{"formula": "anatase O₂Ti", "case": "Cu atom occupying a Ti lattice site, charge -2, spin 1/2, about C2v symmetry, nucleus: Ti with 6 O at 1.83 to 2.02 Å, 2.99 Å from the atom with the most spin, mean of 4 alike", "xc": "r2SCAN on HSE06 geometries", "remark": "hardly checked against measurements for such a metal; in a test radical the isotropic part was over 25% off the all-electron value", "⁴⁷Ti isotropic hyperfine coupling constant [MHz]": 0.65, "titanium-47 axial hyperfine parameter b, defined by A∥ = a + 2b [MHz]": -0.14}
{"formula": "tetragonal SrTiO3", "sg": "I4/mcm", "case": "vacancy of Ti, charge -1, spin 1/2, about C1 symmetry, nucleus: Ti with 6 O at 1.78 to 2.39 Å, 3.39 Å from the atom with the most spin", "xc": "HSE06", "remark": "this charge is never the stable one; the state is in doubt; some of the distortion may be the host's own", "⁴⁷Ti isotropic hyperfine coupling constant [MHz]": -0.36, "titanium-47 axial hyperfine parameter b, defined by A∥ = a + 2b [MHz]": -0.90, "nuclear quadrupole coupling constant C_Q of ⁴⁷Ti [MHz]": 41.5, "quadrupole asymmetry parameter": 0.13, "spin-up minus spin-down electron count in the atom's Voronoi cell [electrons]": 0.005, "integrated p spin density inside the atomic PAW sphere [electrons]": 0.002}
{"formula": "4H-CSi", "case": "Ti atom occupying a Si lattice site, 4H polytype, charge -1, spin 1/2, on the quasi-cubic site of Si, about C1 symmetry, nucleus: Ti with 4 C at 2.02 to 2.12 Å, part of the defect and with the most spin", "xc": "r2SCAN on HSE06 geometries", "remark": "transition-metal guests' couplings missed their lab check; not fully relaxed; sensitive to the k-mesh; much of the isotropic part may be the PAW potential's error; the orbital term is left out, and may be large; in a test radical the isotropic part was over 25% off the all-electron value", "⁴⁷Ti isotropic hyperfine coupling constant [MHz]": 11.1}